DFT results

- an O vacancy in amorphous In-Ga-Zn oxide (In:Ga:Zn = 2:1:1), mean over sites: HSE06 (relaxed in HSE06) + transition-state theory with r²SCAN prefactors (remark: a learned potential made the glass; not checked against measurements; leaves out hops that are too fast for the theory, which lowers the mean) lg(k/s⁻¹) of lowest-barrier vacancy hopping at 250 °C in charge state +2 6.9, lg(k/s⁻¹) of lowest-barrier vacancy hopping at 400 °C in charge state +2 8.2
- hydrogen interstitial (H_i) in amorphous Ga-Sn oxide with Ga:Sn = 1:1, averaged over sites: HSE06 + transition-state theory with r²SCAN prefactors (remark: a learned potential made the glass; not checked against measurements) log10 proton-transfer rate constant (s⁻¹) at 100 °C, O–H···O → O···H–O, lowest-barrier hop, q = +1 5.2, log10 proton-transfer rate constant (s⁻¹) at 250 °C, O–H···O → O···H–O, lowest-barrier hop, q = +1 7.4, log10 proton-transfer rate constant (s⁻¹) at 400 °C, O–H···O → O···H–O, lowest-barrier hop, q = +1 8.7
- two H atoms trapped in an O vacancy in low-density amorphous InGaZnO4 (ρ = 5.53 g/cm³), averaged over sites: DD-PBE0 + transition-state theory with r²SCAN prefactors (remark: a learned potential made the glass; not checked against measurements) lg of the lowest-barrier 2 metal–H → H2 rate in s⁻¹, 0 charge state, 100 °C -5.8, lg of the lowest-barrier 2 metal–H → H2 rate in s⁻¹, 0 charge state, 250 °C -0.3, lg of the lowest-barrier 2 metal–H → H2 rate in s⁻¹, 0 charge state, 400 °C 2.8
- hydrogen interstitial (H_i) in amorphous In-Mg oxide with In:Mg = 5:1, averaged over sites: HISS + transition-state theory with r²SCAN prefactors (remark: a learned potential made the glass; not checked against measurements) log10 proton-transfer rate constant (s⁻¹) at 100 °C, O–H···O → O···H–O, lowest-barrier hop, q = +1 4.9, log10 proton-transfer rate constant (s⁻¹) at 250 °C, O–H···O → O···H–O, lowest-barrier hop, q = +1 7.2